## Ni2Cu2Al3 (R3m), (11-20) facet, 5.4 Å film
hybrid DFT (HSE06) results
remark: doubtful: it includes the strain energy of another functional's geometry
surface formation energy: 1.4 J/m^2

## Sr3Ca2Sb3 (P63/mcm), neutral Sr-on-Ca antisite, 32-atom cell
DFT (r2SCAN) results
average outward movement of the atoms coordinating the defect site: 0.032 Å
maximum atomic displacement in the host lattice: 0.050 Å

## Cu2MoCl6 (R-3), two-dimensional (2D) nanosheet, 2 layers
r²SCAN+D3(BJ) results
workfunction: 6.0 eV

## Mn2FeInN (P4/mmm), neutral In vacancy, 30-atom cell
DFT-PBEsol results
remark: doubtful: it relaxed to a cell whose proportions differ from the given one's by over 8%
mean density of states in a window of roughly ±0.4 eV centred on E_F: 0.961 states/eV per atom
spin polarization P close to the Fermi level: -10.63 %
total magnetization of the cell: 20.6 μ_B
highest spin magnetic moment among all atomic sites: 1.539 μ_B

## Mg2LaPd2 (I4/mmm)
PET-OMat-S (machine-learned potential) results
atomic volume: 22 Å³/atom

## Zr3Pt2PdZn3 (P-62m), (10-10) facet, 12.4 Å film
DFT-PBEsol results
mean density of states in a window of roughly ±0.2 eV centred on E_F: 0.697 states/eV per atom

## Ag2ClBr (Fmm2), (100) surface, 16.8 Å film
DFT (r2SCAN) results
theoretical band gap: 1.9 eV

## Ti3C2Si (P63/mmc), substitutional B on the C site, 1 in 16
DFT (LDA) results
mean density of states in a window of roughly ±0.4 eV centred on E_F: 0.301 states/eV per atom

## YScIr (Pnma), (001) surface, 8.6 Å film
vdW-DF-C09 results
theoretical band gap: 0.0 eV

## ScGaAl2O6 (P-3m1), (10-10) facet, 5.4 Å film
hybrid DFT (HSE06) results
E_vac − E_CBM: 3.6 eV

## Ca2CuO3 (Immm), substitutional Ga on the Cu site, 1 in 5
r²SCAN+SOC results
mean density of states in a window of roughly ±0.4 eV centred on E_F: 0.150 states/eV per atom

## LaCrS3 (Pnma), (001) facet, 19.4 Å film
GAM results
net spin moment: 0.6 Bohr magnetons per atom

## Hf2GeAs3 (P-4m2), neutral As monovacancy (5-fold site), 24-atom cell
vdW-DF3-opt1 results
mean density of states in a window of roughly ±0.4 eV centred on E_F: 0.320 states/eV per atom

## Mn5FeCo6 (Cmmm), (010) facet, 6.0 Å film
hybrid DFT (HSE06) results
remark: doubtful: it includes the strain energy of another functional's geometry
surface formation energy: 1.2 J/m^2

## RbIn3 (I-4m2)
MVS results
theoretical band gap: 0.4 eV

## La2Rh4AgAs3 (C222)
DFT (r2SCAN) results
mean density of states in a window of roughly ±0.4 eV centred on E_F: 0.515 states/eV per atom

## MnSeO4 (Cmcm)
PBEsol0 results
theoretical band gap: 3.4 eV

## BaGe7As6P6 (P-1)
SevenNet-l3i5 (machine-learned potential) results
polycrystalline shear wave velocity: 1.860 km s⁻¹
Debye temperature derived from elastic moduli: 214.1 K

## Au2Ag3 (Immm), (001) facet, 21.5 Å film
DFT-PBEsol results
theoretical band gap: 0.0 eV

## Sc3SiSe (P21/m), (100) facet, 14.9 Å film
HSE12 results
workfunction: 2.9 eV

## ordered W0.75Mo0.25 (I4/mmm), (100) facet, 4.5 Å film
HSE12s results
theoretical band gap: 0.0 eV

## Ti3VFe4 (P4/mmm), substitutional Mo on the Fe site (8-fold site), 1 in 16
DFT-PBEsol results
ΔE_sub: 0.9 eV

## GaAlSTe2 (Cc)
DFT (r2SCAN) results
Debye temperature derived from elastic moduli: 220.2 K

## CaRu2CP (Cmcm)
PET-OMat-S (machine-learned potential) results
atomic volume: 15 Å³/atom